BaSn2IF5 (space group Pmma), electrons in the conduction band
functional: r2SCAN + spin-orbit coupling
maximum S²σ/τ at room temperature for abs(S) ≥ 100 μV/K: 3.5 ×10¹⁰ W/(m K² s)

Ag2CrO4 (space group Fd-3m), electrons
functional: r2SCAN + spin-orbit coupling
remark: The undoped crystal's own electrons and holes change the coefficient by 10 μV/K or more up to 10¹⁸ per cm³ at 900 K, and the second set's often at heavier doping and lower temperature too. Those values hang on the gap, and on giving electrons and holes the same relaxation time. r2SCAN usually makes a gap too narrow. HSE06 gives these bands a gap of 2.42 eV
max. power factor/τ (T = 300 K): 34 ×10¹⁰ W/(m K² s)
max. power factor/τ (T = 600 K): 51 ×10¹⁰ W/(m K² s)
max. power factor/τ (T = 900 K): 51 ×10¹⁰ W/(m K² s)

Zn2GeSiP4 (space group I-4), hole transport
functional: HSE06 + spin-orbit coupling
maximum S²σ/τ at room temperature for abs(S) ≥ 100 μV/K: 17 ×10¹⁰ W/(m K² s)

LaTa3O9 (space group C2/m), electrons in the conduction band
functional: HSE06 + spin-orbit coupling
max. power factor/τ (T = 300 K): 9.3 ×10¹⁰ W/(m K² s)
max. power factor/τ (T = 600 K): 24 ×10¹⁰ W/(m K² s)
max. power factor/τ (T = 900 K): 37 ×10¹⁰ W/(m K² s)

Ba2MgB2S6 (space group C2/m), electrons in the conduction band
functional: HSE06 + spin-orbit coupling
max. power factor/τ (T = 300 K): 7.7 ×10¹⁰ W/(m K² s)
max. power factor/τ (T = 600 K): 17 ×10¹⁰ W/(m K² s)
max. power factor/τ (T = 900 K): 27 ×10¹⁰ W/(m K² s)

SnNb3S6 (space group P63/mcm), hole transport
functional: r2SCAN + spin-orbit coupling
remark: The undoped crystal's own electrons and holes change the coefficient by 10 μV/K or more up to 10²¹ per cm³ at 300 K, up to 10²¹ at 600 K and up to 10²¹ at 900 K, and the second set's often at heavier doping and lower temperature too. Those values hang on the overlap, and on giving electrons and holes the same relaxation time. r2SCAN can close a real gap. HSE06 gives these bands no gap
max. power factor/τ (T = 300 K): 2.0 ×10¹⁰ W/(m K² s)
max. power factor/τ (T = 600 K): 7.7 ×10¹⁰ W/(m K² s)
max. power factor/τ (T = 900 K): 15 ×10¹⁰ W/(m K² s)

CdZnTeSe (space group Cc), hole transport
functional: r2SCAN + spin-orbit coupling
maximum S²σ/τ at room temperature for abs(S) ≥ 100 μV/K: 5.6 ×10¹⁰ W/(m K² s)

Ga2Se2S (space group Cc), holes
functional: HSE06 + spin-orbit coupling
max. power factor/τ (T = 300 K): 8.9 ×10¹⁰ W/(m K² s)
max. power factor/τ (T = 600 K): 21 ×10¹⁰ W/(m K² s)
max. power factor/τ (T = 900 K): 29 ×10¹⁰ W/(m K² s)